Relaxed structures from a DFT study of a Si vacancy near the interface of HfSiO4 on Si(001)

They can include metastable forms and reference structures, such as a clean host or a free molecule. Learned potentials proposed many of the starting structures, and made any amorphous part.

A periodic cell (H4Hf19O88Si122, charge -2), relaxed in r2SCAN:
233
Lattice="10.8885 0 0 0 10.8885 0 -1.2979 0.0441 32.6726" pbc="T T T"
O 1.259 3.945 0.035
O 3.627 6.822 0.041
O 9.289 1.437 0.109
Si 4.857 5.777 0.428
Si 5.663 10.242 0.416
Si 0.286 5.212 0.464
Si 8.141 2.495 0.628
Si 7.476 8.652 0.603
Si 10.388 0.355 0.682
Si 2.328 2.886 0.73
Si 2.582 7.924 0.709
Si 9.37 4.171 1.734
Si 6.527 1.228 1.759
Si 6.502 6.87 1.775
Si 3.886 9.527 1.834
Si 3.895 4.147 1.892
Si 9.238 9.567 1.869
Si 1.093 1.412 2.03
Si 1.152 6.721 2.055
Si 5.25 2.688 3.146
Si 7.942 5.493 3.089
Si 10.614 8.177 3.221
Si 2.524 10.89 3.224
Si 7.912 0.021 3.276
Si 10.639 2.841 3.291
Si 5.18 8.15 3.269
Si 2.564 5.428 3.382
Si 6.627 4.084 4.503
Si 3.872 1.385 4.576
Si 9.288 1.416 4.605
Si 9.255 6.816 4.571
Si 1.146 9.523 4.574
Si 6.564 9.524 4.62
Si 1.147 4.096 4.688
Si 3.889 6.823 4.696
Si -0.205 0.032 5.932
Si 5.219 0.023 5.96
Si 2.518 2.71 5.994
Si 7.949 2.767 5.962
Si 5.288 5.429 5.953
Si 10.65 5.488 5.967
Si 2.498 8.197 5.994
Si 7.933 8.168 5.978
Si 6.597 1.383 7.311
Si 3.902 4.091 7.32
Si 9.322 4.106 7.344
Si 1.136 6.828 7.334
Si 9.326 9.549 7.302
Si 1.156 1.353 7.354
Si 6.607 6.795 7.365
Si 3.871 9.56 7.35
Si 2.524 0.016 8.734
Si 7.968 0.019 8.671
Si -0.199 2.739 8.709
Si 5.256 2.733 8.684
Si 7.977 5.446 8.733
Si 2.532 5.469 8.671
Si -0.199 8.203 8.684
Si 5.235 8.18 8.711
Si 3.913 1.396 10.068
Si 9.322 1.361 10.065
Si 1.206 4.099 10.057
Si 6.611 4.065 10.08
Si 3.865 6.821 10.08
Si 9.346 6.844 10.056
Si 1.171 9.514 10.082
Si 6.615 9.558 10.065
Si 5.26 0.037 11.441
Si 2.593 2.774 11.441
Si 5.234 5.437 11.408
Si -0.147 5.496 11.392
Si 7.986 8.192 11.425
Si -0.177 10.894 11.411
Si 7.932 2.667 11.459
Si 2.545 8.198 11.49
Si 1.293 1.296 12.718
Si 9.354 4.108 12.665
Si 6.574 6.83 12.737
Si 3.879 9.627 12.842
Si 9.337 9.562 12.803
Si 6.533 1.381 12.915
Si 4.004 4.062 12.877
Si 1.177 6.817 12.859
Si -0.104 2.715 13.9
Si 7.953 5.416 14.021
Si 5.317 8.277 14.131
Si 2.63 5.478 14.2
Si -0.208 8.203 14.204
Si 7.888 10.796 14.2
Si 2.748 0.256 14.286
Si 5.069 2.564 14.398
Si 9.364 1.429 15.219
Si 1.282 3.931 15.368
Si 6.632 4.064 15.436
Si 9.23 6.796 15.412
Si 1.258 9.652 15.398
Si 3.984 6.941 15.551
Si 6.517 9.536 15.724
Si -0.326 5.227 16.503
Si -0.119 0.224 16.605
Si 8.412 3.027 16.633
Si 5.75 5.869 16.66
Si 7.404 7.577 16.779
Si 2.796 8.58 16.831
Si 2.091 2.339 16.972
O 9.501 4.164 17.173
O 0.766 1.382 17.487
H 9.96 10.352 17.597
Si 3.614 0.665 17.732
O 0.391 6.126 17.683
O 3.674 9.851 17.676
O 8.231 2.161 18.006
H 5.401 5.501 18.064
O 5.152 1.044 18.173
O 2.25 3.121 18.421
O 2.293 8.053 18.366
O 7.609 7.581 18.473
Hf 0.563 7.213 19.228
O 2.825 0.573 19.323
Si 5.674 1.13 19.685
O 9.835 8.619 19.742
O -0.408 0.509 19.835
Hf 8.873 1.939 19.814
Hf 3.14 9.439 19.843
Hf 1.438 2.1 19.902
O 7.218 0.859 20.015
O 9.751 5.991 19.994
O -0.202 3.327 20.154
O 1.202 9.264 20.223
O 5.169 2.52 20.329
O 4.181 5.079 20.334
Hf 8.18 7.387 20.295
O 8.268 3.769 20.398
O 1.745 6.241 20.412
Si -0.287 9.892 20.451
O 5.146 10.616 20.512
Si 9.665 4.505 20.697
O 3.945 7.777 20.704
Si 3.268 6.28 20.944
Si 4.178 3.601 21.014
O 2.676 3.07 21.088
O 7.426 9.104 21.283
O 6.991 6.267 21.619
Si 6.288 10.231 21.683
O 1.291 0.993 21.916
O 9.229 1.636 22.023
O -0.655 9.901 22.024
O 3.047 9.828 22.059
O 9.863 4.811 22.286
O 9.185 7.441 22.392
O 6.814 0.606 22.536
O 4.807 3.885 22.531
O 3.273 6.268 22.55
Si 2.568 0.344 22.741
O 5.557 9.245 22.765
O 3.763 1.36 22.991
Si 7.941 1.683 23.043
Hf 6.462 5.041 23.236
Si 9.543 6.093 23.23
Hf 7.23 7.961 23.21
Hf 3.858 8.07 23.174
Hf -0.27 0.4 23.268
O 7.295 3.137 23.271
O 5.573 6.91 23.768
O 8.116 5.953 24.049
O 1.875 7.999 23.963
O 1.753 0.045 24.127
Hf 4.497 2.72 24.219
O -0.11 6.173 24.249
O 8.785 0.985 24.288
O 7.719 9.126 24.668
O 5.724 1.378 24.943
Si 1.207 6.824 24.889
O -0.336 10.02 24.916
O 3.839 9.066 25.084
O 5.589 4.392 25.158
O 2.33 5.701 25.239
O 2.928 3.145 25.341
Hf 1.671 9.438 25.698
Hf 8.78 10.325 25.76
Si 2.456 4.421 26.22
O 0.872 7.702 26.206
Si 5.862 1.096 26.507
Si 4.454 9.213 26.586
O 7.378 0.675 26.921
O 9.773 1.177 26.93
O 4.99 10.7 26.873
O 1.007 4.289 26.96
O 5.594 8.134 27.001
Hf 5.665 4.403 27.19
O 1.14 10.626 27.19
O 5.512 2.468 27.259
O 3.543 4.634 27.434
O 8.946 9.194 27.38
O 3.114 9.109 27.474
O 7.592 4.667 27.711
Si 0.153 0.777 27.797
O 1.098 2.005 28.366
O 5.17 6.13 28.621
Si 5.767 7.642 28.564
Hf 8.361 1.079 28.669
Hf 0.562 4.077 28.805
O 9.533 3.181 28.889
O 7.356 7.671 28.927
Si 8.45 8.882 28.878
O 3.533 0.835 28.986
Si 8.612 4.576 28.967
O -0.96 5.589 29.045
O -0.626 0.3 29.169
Si 2.305 1.678 29.519
O 5.219 3.79 29.534
O 4.887 8.57 29.526
O 7.807 10.246 29.459
Hf 3.332 9.78 29.646
Hf 3.659 5.038 29.694
O 1.59 5.695 29.652
O 7.128 2.066 29.759
O -1.11 8.493 29.794
O 2.397 3.286 29.859
O 1.609 8.758 29.893
O 7.687 4.546 30.307
Si 6.517 3.391 30.425
Hf 0.158 7.005 30.402
O 1.592 0.629 30.542
Hf 0.186 10.082 30.713
O 3.874 10.261 31.527
O 3.986 5.383 31.566
O -0.953 6.083 31.716
H 6.605 8.295 31.904
O 6.119 3.179 31.963
O 0.414 8.412 32.036
O -1.016 10.796 32.025
H 1.726 2.23 32.3

A periodic cell (H4Hf19O88Si122, charge -1, net moment 1 μB), relaxed in r2SCAN:
233
Lattice="10.8885 0 0 0 10.8885 0 -1.2979 0.0441 32.6726" pbc="T T T"
O 9.269 1.419 0.14
O 1.233 3.924 0.063
O 3.612 6.807 0.072
Si 4.846 5.763 0.433
Si 5.646 10.233 0.437
Si 0.275 5.208 0.457
Si 8.127 2.49 0.635
Si 7.454 8.637 0.618
Si 10.37 0.335 0.694
Si 2.308 2.871 0.748
Si 2.567 7.915 0.72
Si 9.356 4.166 1.738
Si 6.506 1.222 1.764
Si 6.478 6.858 1.79
Si 3.873 4.137 1.903
Si 3.866 9.514 1.85
Si 9.212 9.553 1.882
Si 1.07 1.397 2.045
Si 1.129 6.711 2.06
Si 7.916 5.475 3.092
Si 5.22 2.67 3.151
Si 10.584 8.156 3.224
Si 2.497 10.869 3.233
Si 7.881 0.009 3.281
Si 10.61 2.828 3.295
Si 5.151 8.135 3.279
Si 2.533 5.413 3.386
Si 6.595 4.067 4.502
Si 3.842 1.365 4.582
Si 9.255 1.403 4.606
Si 9.223 6.799 4.572
Si 1.111 9.504 4.572
Si 6.529 9.513 4.624
Si 1.114 4.082 4.691
Si 3.853 6.809 4.7
Si 10.646 0.01 5.924
Si 5.249 5.408 5.946
Si 2.48 2.688 5.988
Si 7.91 2.748 5.96
Si 10.61 5.469 5.969
Si 2.455 8.176 5.993
Si 7.895 8.15 5.97
Si 5.181 10.893 5.971
Si 1.114 1.329 7.343
Si 6.562 1.368 7.316
Si 3.861 4.067 7.308
Si 9.276 4.089 7.342
Si 1.091 6.81 7.334
Si 9.286 9.528 7.29
Si 6.564 6.777 7.35
Si 3.819 9.54 7.351
Si -0.244 2.711 8.69
Si 5.212 2.721 8.681
Si 2.482 5.433 8.653
Si 7.928 5.436 8.724
Si -0.257 8.178 8.679
Si 5.185 8.153 8.693
Si 2.464 10.879 8.736
Si 7.935 10.884 8.662
Si 3.862 1.377 10.049
Si 1.145 4.072 10.035
Si 6.574 9.525 10.032
Si 9.289 1.336 10.056
Si 6.559 4.065 10.076
Si 3.811 6.787 10.05
Si 9.29 6.821 10.059
Si 1.093 9.495 10.08
Si 2.522 2.741 11.416
Si 7.914 2.68 11.422
Si -0.215 5.448 11.381
Si 5.189 5.444 11.415
Si 2.455 8.129 11.438
Si 7.919 8.17 11.42
Si -0.239 10.874 11.441
Si 5.212 10.885 11.39
Si 1.244 1.292 12.737
Si 9.317 4.069 12.703
Si 3.827 9.539 12.723
Si 6.544 1.327 12.823
Si 3.866 4.096 12.838
Si 1.104 6.757 12.834
Si 6.541 6.809 12.775
Si 9.244 9.533 12.814
Si -0.14 2.69 13.963
Si 7.913 5.392 14.056
Si -0.297 8.139 14.145
Si 5.194 8.244 14.114
Si 2.72 0.101 14.178
Si 5.236 2.73 14.183
Si 2.507 5.435 14.24
Si 7.844 10.84 14.236
Si 9.346 1.413 15.313
Si 1.177 9.575 15.282
Si 1.234 3.863 15.469
Si 9.144 6.809 15.461
Si 6.618 4.078 15.565
Si 3.869 6.913 15.552
Si 6.293 9.678 15.679
Si -0.08 0.129 16.588
Si -0.397 5.201 16.589
Si 4.24 0.397 16.709
Si 5.641 5.904 16.694
Si 8.362 2.951 16.77
Si 2.657 8.579 16.778
Si 7.269 7.655 16.858
Si 2.282 2.146 16.996
O 9.407 4.149 17.235
O 0.991 1.126 17.398
O 3.567 9.86 17.503
H 10.048 10.228 17.592
O 0.363 6.088 17.714
O 5.101 0.996 18.032
O 8.156 2.059 18.093
H 5.3 5.542 18.094
O 2.049 8.168 18.256
O 2.361 2.929 18.429
O 7.57 7.61 18.482
Hf 0.545 7.181 19.287
Si 4.686 1.074 19.584
O 3.064 0.69 19.727
O -0.372 0.5 19.84
O 9.873 8.59 19.759
Hf 3.135 9.461 19.783
Hf 8.788 1.774 19.941
Hf 1.454 2.143 20.029
O 9.739 5.925 19.989
O -0.192 3.305 20.142
O 4.091 7.782 20.087
O 4.26 5.092 20.245
O 7.477 0.428 20.281
O 5.019 2.492 20.27
Hf 8.192 7.343 20.329
O 1.23 9.279 20.286
O 1.874 6.304 20.366
O 5.168 10.586 20.391
O 8.248 3.68 20.455
Si -0.275 9.882 20.48
Si 9.64 4.434 20.71
Si 3.456 6.421 20.733
Si 4.167 3.673 21.021
O 2.625 3.239 21.145
O 7.554 9.034 21.246
Si 6.566 10.408 21.392
O 6.999 6.274 21.647
O 1.327 0.997 21.923
O 3.121 9.795 22.039
O 9.281 1.697 22.117
O -0.655 9.931 22.051
O 9.901 4.777 22.282
O 3.583 6.607 22.315
O 9.242 7.408 22.348
O 4.848 3.941 22.505
O 6.854 0.6 22.625
O 5.685 9.286 22.565
Si 2.623 0.32 22.71
O 3.793 1.378 22.933
Si 7.956 1.692 23.117
Si 9.609 6.078 23.213
Hf 7.292 8.053 23.165
Hf -0.235 0.419 23.304
Hf 6.499 5.1 23.309
Hf 4.071 8.249 23.285
O 7.242 3.121 23.378
O 5.693 7.011 23.88
O 8.203 5.925 24.049
O 2.033 8.014 24.014
O 1.812 10.912 24.103
Hf 4.592 2.694 24.177
O -0.001 6.208 24.175
O 8.838 1.007 24.35
O 7.787 9.16 24.662
Si 1.304 6.833 24.873
O 5.672 1.304 25.017
O -0.276 10.037 24.95
O 5.606 4.424 25.176
O 2.402 5.677 25.205
O 3.939 9.222 25.159
O 3.029 3.135 25.316
Hf 1.71 9.446 25.706
Hf 8.822 10.334 25.786
Si 2.522 4.4 26.194
O 0.932 7.691 26.197
Si 5.888 1.103 26.581
Si 4.505 9.269 26.681
O 7.422 0.688 26.936
O 1.065 4.264 26.927
O 9.816 1.184 26.954
O 5.635 8.166 27.055
O 5.041 10.73 27.079
Hf 5.701 4.432 27.197
O 1.192 10.634 27.214
O 5.597 2.502 27.301
O 3.576 4.628 27.441
O 8.967 9.189 27.403
O 3.146 9.098 27.529
O 7.623 4.71 27.73
Si 0.193 0.777 27.817
O 1.121 2.012 28.398
O 5.189 6.142 28.642
Si 5.794 7.652 28.61
Hf 8.398 1.092 28.683
Hf 0.596 4.092 28.773
O 9.565 3.205 28.889
Si 8.469 8.892 28.901
Si 8.641 4.597 28.98
O 7.379 7.678 28.983
O 3.535 0.845 29.057
O -0.928 5.609 29.051
O -0.596 0.296 29.185
O 7.836 10.262 29.479
Si 2.305 1.693 29.573
O 5.243 3.802 29.56
O 1.615 5.713 29.636
O 4.906 8.565 29.584
Hf 3.68 5.042 29.693
Hf 3.347 9.775 29.657
O 7.168 2.074 29.788
O -1.09 8.501 29.816
O 2.403 3.306 29.887
O 1.616 8.767 29.921
O 7.719 4.554 30.325
Si 6.547 3.401 30.435
Hf 0.175 7.007 30.394
O 1.576 0.661 30.603
Hf 0.197 10.09 30.734
O 3.985 5.381 31.582
O 3.857 10.255 31.559
O -0.937 6.079 31.721
H 6.584 8.276 31.923
O 6.131 3.189 31.974
O -1.03 10.776 32.048
O 0.414 8.41 32.056
H 1.716 2.212 32.33

A periodic cell (H4Hf19O88Si122, charge -1, net moment 1 μB), relaxed in r2SCAN:
233
Lattice="10.8885 0 0 0 10.8885 0 -1.2979 0.0441 32.6726" pbc="T T T"
O 9.268 1.423 0.141
O 1.232 3.93 0.064
O 3.612 6.812 0.074
Si 4.845 5.767 0.435
Si 5.644 10.238 0.438
Si 0.274 5.213 0.459
Si 8.126 2.494 0.636
Si 7.454 8.643 0.62
Si 10.37 0.34 0.694
Si 2.307 2.876 0.749
Si 2.566 7.921 0.721
Si 9.354 4.171 1.738
Si 6.504 1.228 1.766
Si 6.477 6.863 1.792
Si 3.872 4.142 1.905
Si 3.865 9.521 1.852
Si 9.211 9.559 1.884
Si 1.069 1.403 2.046
Si 1.128 6.717 2.061
Si 7.915 5.481 3.094
Si 5.219 2.676 3.155
Si 10.584 8.163 3.226
Si 2.496 10.877 3.235
Si 7.88 0.015 3.283
Si 10.609 2.834 3.296
Si 5.15 8.141 3.281
Si 2.532 5.419 3.388
Si 6.594 4.074 4.506
Si 3.84 1.373 4.586
Si 9.254 1.41 4.608
Si 9.221 6.805 4.575
Si 1.111 9.512 4.574
Si 6.527 9.519 4.626
Si 1.112 4.088 4.692
Si 3.853 6.815 4.702
Si 10.646 0.018 5.926
Si 5.179 0.009 5.974
Si 2.478 2.697 5.993
Si 7.911 2.755 5.964
Si 5.248 5.416 5.951
Si 10.609 5.474 5.971
Si 2.455 8.184 5.995
Si 7.893 8.156 5.973
Si 1.112 1.337 7.347
Si 6.557 1.376 7.317
Si 3.86 4.078 7.314
Si 9.275 4.096 7.348
Si 1.091 6.819 7.333
Si 9.285 9.536 7.291
Si 6.563 6.784 7.357
Si 3.82 9.542 7.358
Si -0.245 2.719 8.698
Si 5.212 2.731 8.686
Si 2.481 5.449 8.656
Si 7.924 5.44 8.731
Si -0.26 8.183 8.678
Si 5.184 8.155 8.706
Si 2.466 10.888 8.736
Si 7.93 10.89 8.659
Si 1.148 4.088 10.037
Si 6.576 9.532 10.038
Si 3.861 1.385 10.05
Si 9.268 1.353 10.054
Si 6.555 4.073 10.086
Si 3.818 6.782 10.07
Si 9.29 6.827 10.061
Si 1.094 9.501 10.076
Si 5.241 0.033 11.393
Si 7.897 2.682 11.44
Si 2.545 2.776 11.413
Si 5.171 5.417 11.446
Si -0.215 5.458 11.387
Si 2.45 8.136 11.442
Si 7.915 8.167 11.426
Si -0.271 10.864 11.418
Si 1.184 1.352 12.664
Si 9.301 4.088 12.7
Si 3.875 9.538 12.701
Si 1.114 6.757 12.845
Si 6.536 6.8 12.773
Si 9.238 9.532 12.824
Si 6.508 1.384 12.867
Si 3.915 4.034 12.907
Si 2.563 0.037 14.027
Si -0.169 2.707 13.966
Si 7.885 5.373 14.069
Si 5.194 8.231 14.121
Si 2.521 5.417 14.236
Si -0.299 8.135 14.153
Si 7.827 10.85 14.221
Si 5.062 2.518 14.371
Si 9.325 1.414 15.308
Si 1.163 9.57 15.339
Si 1.227 3.86 15.466
Si 6.568 4.021 15.526
Si 9.135 6.795 15.455
Si 3.873 6.896 15.555
Si 6.304 9.656 15.673
Si -0.127 0.135 16.611
Si -0.408 5.193 16.59
Si 4.309 0.407 16.709
Si 5.646 5.866 16.683
Si 8.332 2.959 16.763
Si 2.704 8.579 16.791
Si 7.266 7.627 16.859
Si 2.239 2.099 16.974
O 9.387 4.151 17.232
O 0.923 1.142 17.442
O 3.629 9.842 17.522
H 9.989 10.218 17.593
O 0.363 6.082 17.708
O 5.104 1.042 18.037
O 8.154 2.052 18.085
H 5.287 5.529 18.085
O 2.063 8.166 18.253
O 2.408 2.879 18.397
O 7.57 7.595 18.482
Hf 0.553 7.176 19.281
Si 4.688 1.076 19.592
O 3.072 0.679 19.73
O -0.371 0.489 19.839
O 9.88 8.58 19.756
Hf 3.151 9.452 19.781
Hf 8.792 1.767 19.928
Hf 1.456 2.124 20.003
O 9.749 5.919 19.985
O -0.179 3.3 20.124
O 4.102 7.774 20.094
O 4.266 5.086 20.25
O 7.485 0.418 20.274
O 5.028 2.485 20.289
Hf 8.197 7.331 20.327
O 1.238 9.274 20.279
O 8.26 3.674 20.445
O 1.881 6.299 20.36
O 5.178 10.58 20.379
Si -0.268 9.872 20.479
Si 9.653 4.426 20.701
Si 3.461 6.415 20.736
Si 4.165 3.667 21.023
O 2.622 3.229 21.119
O 7.56 9.026 21.242
Si 6.574 10.4 21.385
O 7.002 6.266 21.644
O 1.329 0.992 21.907
O 3.129 9.793 22.037
O 9.286 1.692 22.108
O -0.647 9.921 22.05
O 9.91 4.768 22.275
O 3.58 6.602 22.319
O 9.246 7.398 22.343
O 4.836 3.94 22.512
O 6.858 0.596 22.616
O 5.691 9.281 22.558
Si 2.624 0.319 22.701
O 3.789 1.381 22.93
Si 7.959 1.69 23.107
Si 9.614 6.068 23.207
Hf 7.297 8.047 23.161
Hf -0.233 0.418 23.295
Hf 6.502 5.093 23.306
Hf 4.075 8.246 23.283
O 7.249 3.121 23.363
O 5.697 7.008 23.876
O 8.208 5.915 24.044
O 2.033 8.014 24.009
O 1.811 10.912 24.093
Hf 4.579 2.696 24.181
O 0.002 6.202 24.171
O 8.839 1.007 24.343
O 7.793 9.158 24.656
Si 1.304 6.834 24.869
O -0.275 10.041 24.947
O 5.672 1.31 25.012
O 5.605 4.42 25.174
O 2.403 5.681 25.207
O 3.938 9.22 25.156
O 3.018 3.136 25.321
Hf 1.708 9.449 25.7
Hf 8.823 10.336 25.781
Si 2.518 4.404 26.197
O 0.929 7.695 26.191
Si 5.887 1.105 26.576
Si 4.503 9.27 26.679
O 7.422 0.689 26.931
O 1.062 4.273 26.93
O 9.815 1.187 26.951
O 5.633 8.169 27.054
O 5.039 10.733 27.069
Hf 5.699 4.432 27.197
O 1.193 10.64 27.206
O 5.595 2.503 27.3
O 3.575 4.63 27.441
O 8.966 9.192 27.4
O 3.145 9.101 27.527
O 7.621 4.712 27.73
Si 0.194 0.78 27.813
O 1.121 2.015 28.396
O 5.188 6.144 28.642
Si 5.793 7.655 28.609
Hf 8.398 1.095 28.679
Hf 0.594 4.095 28.776
O 9.564 3.207 28.888
Si 8.468 8.895 28.898
Si 8.639 4.599 28.98
O 7.379 7.681 28.981
O 3.534 0.848 29.056
O -0.93 5.612 29.052
O -0.595 0.298 29.181
O 7.835 10.265 29.476
Si 2.305 1.695 29.572
O 5.241 3.804 29.559
O 1.614 5.716 29.639
O 4.906 8.569 29.583
Hf 3.679 5.045 29.695
Hf 3.346 9.777 29.657
O 7.167 2.077 29.784
O -1.091 8.504 29.814
O 2.403 3.308 29.887
O 1.615 8.771 29.92
O 7.718 4.556 30.325
Si 6.545 3.402 30.434
Hf 0.173 7.011 30.395
O 1.575 0.665 30.602
Hf 0.196 10.094 30.733
O 3.984 5.385 31.584
O 3.856 10.258 31.559
O -0.94 6.085 31.723
H 6.584 8.282 31.925
O 6.13 3.189 31.973
O -1.031 10.781 32.047
O 0.413 8.415 32.056
H 1.715 2.218 32.331

A periodic cell (H4Hf19O88Si122, charge -1, net moment 1 μB), relaxed in r2SCAN:
233
Lattice="10.8885 0 0 0 10.8885 0 -1.2979 0.0441 32.6726" pbc="T T T"
O 1.256 3.95 0.037
O 3.623 6.83 0.044
O 9.28 1.445 0.119
Si 4.854 5.785 0.432
Si 5.666 10.254 0.444
Si 0.285 5.218 0.464
Si 8.134 2.506 0.633
Si 7.475 8.66 0.607
Si 10.379 0.363 0.687
Si 2.326 2.892 0.729
Si 2.58 7.931 0.717
Si 9.369 4.181 1.732
Si 6.525 1.238 1.769
Si 6.499 6.878 1.775
Si 3.884 9.533 1.844
Si 3.891 4.153 1.893
Si 9.236 9.573 1.871
Si 1.091 1.419 2.027
Si 1.15 6.724 2.058
Si 5.244 2.696 3.147
Si 7.939 5.5 3.083
Si 2.521 0.01 3.222
Si 10.612 8.183 3.216
Si 7.911 0.027 3.277
Si 10.637 2.849 3.284
Si 5.179 8.155 3.269
Si 2.562 5.432 3.381
Si 6.623 4.091 4.493
Si 3.868 1.392 4.575
Si 9.287 1.424 4.597
Si 9.252 6.824 4.562
Si 1.143 9.532 4.563
Si 6.562 9.529 4.615
Si 1.142 4.102 4.682
Si 3.886 6.829 4.691
Si -0.206 0.038 5.918
Si 7.945 2.773 5.946
Si 5.285 5.433 5.941
Si 5.218 0.027 5.951
Si 2.512 2.718 5.986
Si 10.645 5.496 5.955
Si 2.494 8.206 5.979
Si 7.931 8.173 5.968
Si 1.149 1.359 7.34
Si 6.598 1.389 7.295
Si 3.897 4.1 7.306
Si 9.313 4.114 7.325
Si 1.13 6.842 7.314
Si 6.605 6.796 7.348
Si 3.868 9.563 7.335
Si 9.328 9.554 7.284
Si 7.973 0.024 8.647
Si 2.524 5.486 8.646
Si 2.518 0.019 8.713
Si -0.209 2.749 8.683
Si 5.255 2.741 8.662
Si 7.974 5.452 8.718
Si -0.206 8.207 8.669
Si 5.233 8.178 8.687
Si 3.907 1.404 10.033
Si 9.323 1.368 10.041
Si 1.182 4.128 10.017
Si 9.339 6.848 10.042
Si 6.626 9.547 10.023
Si 6.606 4.069 10.06
Si 3.862 6.825 10.059
Si 1.169 9.518 10.059
Si 5.266 0.025 11.371
Si 7.941 2.681 11.432
Si 2.57 2.802 11.373
Si 5.237 5.447 11.387
Si -0.161 5.505 11.385
Si 7.978 8.189 11.41
Si -0.182 10.896 11.383
Si 2.536 8.196 11.465
Si 1.278 1.345 12.653
Si 9.346 4.113 12.667
Si 6.566 6.829 12.734
Si 6.561 1.33 12.84
Si 3.946 4.092 12.823
Si 1.174 6.823 12.847
Si 3.914 9.613 12.778
Si 9.336 9.565 12.771
Si -0.114 2.715 13.899
Si 7.927 5.407 14.023
Si 2.799 0.308 14.131
Si 5.309 8.277 14.13
Si 5.092 2.568 14.233
Si 2.611 5.488 14.208
Si -0.189 8.242 14.172
Si 7.883 10.773 14.183
Si 9.341 1.418 15.197
Si 1.306 9.75 15.325
Si 1.261 3.937 15.374
Si 9.229 6.819 15.397
Si 6.585 4.036 15.462
Si 3.959 6.96 15.556
Si 6.519 9.527 15.721
Si -0.357 5.232 16.49
Si -0.125 0.228 16.573
Si 8.39 2.994 16.633
Si 5.722 5.872 16.662
Si 7.407 7.561 16.791
Si 2.76 8.644 16.79
Si 2.032 2.366 17.022
O 9.444 4.176 17.122
O 0.717 1.399 17.464
O 3.667 9.877 17.647
H 10.011 10.285 17.553
O 0.353 6.094 17.687
Si 3.592 0.683 17.77
O 8.266 2.134 18.009
H 5.376 5.504 18.064
O 5.126 1.075 18.202
O 2.088 8.193 18.261
O 2.221 3.118 18.466
O 7.616 7.553 18.475
Hf 0.537 7.192 19.228
O 2.801 0.579 19.325
Si 5.667 1.123 19.716
Hf 8.882 1.908 19.834
O 9.823 8.604 19.764
Hf 3.108 9.423 19.823
O -0.398 0.477 19.854
O 7.217 0.849 20.014
Hf 1.443 2.101 19.985
O 9.742 5.97 20.02
O -0.202 3.31 20.18
O 4.06 7.741 20.218
O 4.241 5.035 20.287
O 1.837 6.245 20.296
Hf 8.164 7.367 20.315
O 1.199 9.214 20.319
O 5.165 2.495 20.39
O 8.266 3.74 20.406
Si -0.288 9.861 20.489
O 5.144 10.609 20.529
Si 9.655 4.483 20.721
Si 3.39 6.343 20.75
Si 4.187 3.606 21.044
O 2.677 3.087 21.137
O 7.428 9.085 21.293
O 6.973 6.265 21.658
Si 6.291 10.211 21.691
O 1.326 0.931 21.92
O 9.238 1.624 22.034
O 3.092 9.743 22.073
O -0.681 9.889 22.058
O 9.864 4.785 22.309
O 3.415 6.469 22.352
O 9.192 7.415 22.404
O 6.825 0.581 22.547
O 4.784 3.906 22.567
Si 2.598 0.27 22.75
O 5.566 9.215 22.773
O 3.779 1.306 22.998
Si 7.949 1.663 23.055
Hf 7.253 7.939 23.239
Hf -0.256 0.374 23.299
O 7.282 3.111 23.284
Hf 6.46 5.023 23.291
Si 9.554 6.072 23.25
Hf 3.914 8.093 23.325
O 5.601 6.908 23.87
O 1.91 7.967 24.019
O 8.13 5.935 24.073
O 1.771 10.869 24.13
Hf 4.497 2.683 24.229
O 8.8 0.971 24.299
O -0.097 6.163 24.264
O 7.733 9.128 24.674
Si 1.22 6.795 24.925
O -0.325 10.005 24.95
O 5.713 1.344 24.975
O 5.589 4.365 25.173
O 2.352 5.661 25.218
O 3.843 9.099 25.174
O 2.935 3.109 25.357
Hf 1.663 9.414 25.748
Hf 8.782 10.319 25.79
Si 2.468 4.394 26.227
O 0.889 7.661 26.25
Si 5.867 1.094 26.544
Si 4.454 9.235 26.678
O 7.384 0.663 26.937
O 9.776 1.172 26.941
O 1.016 4.286 26.961
O 4.98 10.723 26.956
O 5.605 8.161 27.057
Hf 5.673 4.406 27.216
O 1.142 10.626 27.214
O 5.54 2.474 27.284
O 3.55 4.625 27.439
O 8.94 9.174 27.395
O 3.107 9.102 27.545
O 7.597 4.683 27.727
Si 0.155 0.782 27.816
O 1.102 2.009 28.381
O 5.164 6.136 28.64
Si 5.77 7.645 28.614
Hf 8.363 1.084 28.69
Hf 0.566 4.083 28.81
O 9.537 3.188 28.896
Si 8.45 8.878 28.9
O 3.533 0.839 29.021
Si 8.618 4.585 28.982
O 7.359 7.666 28.974
O -0.952 5.595 29.056
O -0.627 0.306 29.185
Si 2.303 1.682 29.543
O 5.225 3.798 29.538
O 7.81 10.248 29.47
O 4.888 8.57 29.579
Hf 3.656 5.041 29.706
O 1.595 5.701 29.655
Hf 3.331 9.785 29.691
O 7.131 2.069 29.779
O -1.104 8.499 29.808
O 2.393 3.292 29.876
O 1.608 8.757 29.928
O 7.692 4.55 30.32
Si 6.519 3.398 30.435
Hf 0.167 7.013 30.413
O 1.585 0.633 30.563
Hf 0.18 10.086 30.73
O 3.987 5.386 31.576
O 3.871 10.28 31.56
O -0.953 6.092 31.722
H 6.599 8.311 31.906
O 6.11 3.191 31.972
O -1.03 10.805 32.029
O 0.401 8.422 32.058
H 1.73 2.237 32.302
